Computed values

- Hg2ZnSeTe2 [Imm2, orthorhombic], -1.2% uniaxial strain parallel to [100]: r²SCAN lattice constant a 4.361 Å, lattice constant b 4.451 Å, lattice constant c 19.06 Å, density 7.188 g/cm³, mean distance to the nearest neighbour 2.671 Å, shortest distance from Se to its first shell of neighbours 2.522 Å